a stack of nitrided SiO2 on Si(001), interface 2 | TASK (remark: one small model of the interface; the same calculation in HSE06 missed its lab check) | VBO (VBM of Si minus VBM of amorphous SiO2): 3.57 eV | conduction band step going from Si up to amorphous SiO2: 3.92 eV
indium gallium oxide (amorphous, 1 In per 1 Ga), O atom (bonded to 2 In and 1 Ga; 3.74 Å from the defect) at an O vacancy (charge +2; the missing O was bonded to 1 In and 2 Ga; nearest metals Ga at 1.7 Å, Ga at 1.8 Å, In at 2.1 Å, Ga at 3.0 Å and Ga at 3.2 Å) | LAK on r²SCAN geometries (remark: such values missed their lab check; a learned potential made the glass) | C_Q(¹⁷O): 3.48 MHz
CO(ads) on bare cubic-phase TaN(100), distorted, coverage 0.65 × 10¹⁴ cm⁻², molecular state | vdW-DF2 (remark: the same calculation in r2SCAN+rVV10 missed its lab check; the thin slab distorts; the surface is metastable, as it has a lower form; at best metastable, as a reacted form is lower in r2SCAN+rVV10; a bond of the surface opens) | ΔE_ads (negative means binding): -1.61 eV
a-In–Ga–Zn–O with cation ratio In:Ga:Zn = 4:2:3, O atom (neighbours Ga at 1.84 Å (which has 3 O), Zn at 1.97 Å (4 O), In at 2.11 Å (5 O), In at 2.63 Å (6 O); 2.82 Å from the defect) at an O vacancy (charge +1; the missing O was bonded to 1 In, 1 Ga and 1 Zn; nearest metals Ga at 1.7 Å, In at 2.0 Å, Zn at 2.3 Å, In at 3.2 Å and Zn at 3.4 Å) | LAK on r²SCAN geometries (remark: not checked against measurements; a learned potential made the glass; this form is never the stable one in HSE06) | ¹⁷O Fermi contact term: -21.9 MHz | oxygen-17 principal hyperfine parameter A of smallest magnitude: -11.5 MHz | intermediate-magnitude principal component of the oxygen-17 hyperfine interaction: -11.6 MHz | largest-magnitude ¹⁷O A-tensor principal component: -42.6 MHz
isolated O adatom on single-layer WSe2 | r²SCAN+rVV10 | shortest adatom–W bond length at the global-minimum site: 1.98 angstrom | adatom height at the lowest-energy site, relative to the outermost atom of the clean surface: -1.67 angstrom | net atomic charge from Bader analysis at the most stable site: -1.19 e | adatom local spin magnetic moment, magnitude, by Hirshfeld analysis at the energetically most favorable site: 0.00 μB
a-In–Ga–Zn–O with cation ratio In:Ga:Zn = 1:4:1, Ga atom (neighbours O at 1.87, 1.88, 1.91 and 1.93 Å; nearest metal In at 2.76 Å; 2.37 Å from the defect) at an O vacancy (charge +1; the missing O was bonded to 1 In, 2 Ga and 1 Zn; nearest metals In at 2.1 Å, Ga at 2.4 Å, Zn at 2.6 Å, Ga at 2.8 Å and Zn at 3.2 Å) | LAK on r²SCAN geometries (remark: not checked against measurements; a learned potential made the glass; the isotropic part lacks core polarization; this form is never the stable one in HSE06) | isotropic average Tr(A)/3 of the ⁶⁹Ga hyperfine tensor: 321 MHz | smallest-magnitude principal value of the ⁶⁹Ga hyperfine tensor: 293 MHz | principal ⁶⁹Ga hyperfine coupling constant of intermediate magnitude: 299 MHz | ⁶⁹Ga HFC tensor principal value of greatest magnitude: 371 MHz
the gas-phase reaction Ge(NiPr2)4 → GeH(NiPr2)3 + iPrN=CMe2 | PBE0-D3(BJ) | magnitude of the imaginary frequency at the transition state: 587 cm-1 | length of the C-H bond being cleaved at the first-order saddle point: 1.296 angstrom | length of the Ge-N bond being cleaved at the first-order saddle point: 2.512 angstrom | internuclear distance of the partially formed Ge-H bond in the activated complex: 1.765 angstrom
SiH2N(C(CH3)(NCH3))(CH3)* → Me-amd* + SiH2* on the Cu(111) surface, Me-amd: N,N'-dimethylacetamidinate | r²SCAN+rVV10//rev-vdW-DF2 (remark: the same calculation in rev-vdW-DF2 missed its lab check) | intrinsic activation energy of the surface step, from the adsorbed reactant: 0.68 eV
otherwise H-passivated Si(001)-2×1 surface, reaction B2H6(g) → BH3* + BH3(g) (dissociative adsorption; one BH3 stays on the Si atom) at the two atoms of one dimer (bare Si and bare Sb), slab model with a 2.36 nm² lateral cell | RPBE//r²SCAN+rVV10 (remark: r2SCAN+rVV10 missed its lab check on barriers; no saddle was found; other bonds change too; the surface rearranged as it relaxed) | activation energy from the start of the reaction path: 1.22 eV | overall kinetic barrier for reaction and desorption (largest cumulative climb between any state and a later one): 1.29 eV
underdense amorphous InGaZnO4 of density 5.24 g/cm³, In atom (neighbours O at 2.13, 2.13, 2.14, 2.15, 2.34 and 2.35 Å; nearest metal Zn at 2.97 Å; 4.88 Å from the defect) at an O vacancy (charge +1; the missing O was bonded to 2 Ga and 1 Zn; nearest metals Ga at 1.8 Å, Zn at 2.1 Å, Ga at 2.5 Å, In at 3.4 Å and In at 3.7 Å) | r2SCAN meta-GGA (remark: a learned potential made the glass; this form is never the stable one in HSE06) | integrated s spin density within the atom's PAW sphere: 0.002 electrons | n_p↑ − n_p↓ within the atomic PAW sphere: 0.001 electrons | d contribution to the atomic spin moment inside the PAW sphere: 0.000 electrons
substitution step from [Ru(HO2)(OH)3(H2O)2] + H2O2 to [Ru(HO2)2(OH)2(H2O)2] + H2O in water, ligand, in any protonation state: peroxide | ωB97M-V/SMD//B3LYP-D4 with no outer waters (remark: not checked against measurements, and ωB97M-V/SMD's mean absolute error on binding constants is 8.1 log units) | logarithm of the equilibrium constant (log_10 K) at 25 °C: 2.9 | Δ_rG° at 25 °C: -16.4 kJ mol⁻¹
(101)-oriented alpha-cristobalite SiO2 with a silanol number of 4.9 OH/nm2 (all single silanols), reaction O-H* + TiF4 → O-TiF3* + HF (first ligand exchange), simulation box cross-sectional area: 1.63 nm2 | transition-state theory on rev-vdW-DF2//r²SCAN+rVV10 (remark: r2SCAN+rVV10 missed its lab check on barriers; the products lie above the transition state) | log_10 r for barrier crossing from the gas phase (r in s⁻¹ per unoccupied site, p = 1 Torr, T = 100 °C): 1.2 | log_10 r for barrier crossing from the gas phase (r in s⁻¹ per unoccupied site, p = 1 Torr, T = 200 °C): 0.9 | log_10 r for barrier crossing from the gas phase (r in s⁻¹ per unoccupied site, p = 1 Torr, T = 300 °C): 0.8 | log_10 r for barrier crossing from the gas phase (r in s⁻¹ per unoccupied site, p = 1 Torr, T = 400 °C): 0.7 | log10 of the rate constant (s⁻¹) for reaction from the adsorbed state at 100 °C: 3.6 | log10 of the rate constant (s⁻¹) for reaction from the adsorbed state at 200 °C: 5.3
breakdown of SiFCH3 already adsorbed on tungsten (110) into CH3* and SiF* | optB88-vdW//rev-vdW-DF2 (remark: the same calculation in rev-vdW-DF2 missed its lab check) | intrinsic activation energy of the surface step, from the adsorbed reactant: 0.38 eV
am-HfO2 with a surface OH concentration of 6.7 per nm², C atom (bonded to 2 C and N) of intact adsorbed aniline, adsorbed at an areal density of 0.84/nm² | HSE06 ΔSCF on r²SCAN+rVV10 geometries (remark: its lab check passed, but had no case like this; one small patch, and a learned potential made the glass) | E_B(C 1s) (adsorbate-free surface E_vac = 0, calibrated to one experimental line): 290.64 eV
wurtzite zinc oxide (P63mc), nitrogen interstitial (N(i)), total spin moment of 0 μB in the +3 charge state and 1 μB in the +2 charge state | r2SCAN meta-GGA (remark: the same atoms are lower as another defect; one charge is never the lowest (negative U); one charge would lose its carrier to a band) | mass-weighted lattice relaxation ΔQ between the +3 and +2 charge states: 4.41 amu^½ Å | largest atom displacement on changing charge state, +3/+2: 0.24 angstrom
cleavage of the Co(CO)3–I bond in gas-phase CoI(CO)3 | ωB97M-V//ωB97X-D3(BJ) (remark: not checked against measurements; a ground state's spin is unsure) | bond dissociation energy (BDE) at 0 K: 2.45 eV